| formula | space group | system | theory | remark | formation energy [eV] |
|---|---|---|---|---|---|
| trigonal Fe2Si3 | P-3m1 | neutral missing silicon atom (11-fold site), 30-atom host supercell, Si-rich regime | HSE06 | doubtful: it includes the strain energy of another functional's geometry | 3.03 |
| cubic TiWMn4 | F-43m | neutral missing titanium atom, 24-atom cell, chemical potentials of the pure elements | r2SCAN | - | 3.77 |